{"formula": "indium nitride InN", "case": "(10-10) surface, 9.2 Å film", "xc": "LDA", "ionisation energy [eV]": 5.46}
{"formula": "hafnium tin oxide HfSnO4", "sg": "I41/amd, no. 141", "xc": "PBE0@PBE", "calculated electronic band gap [eV]": 4.81}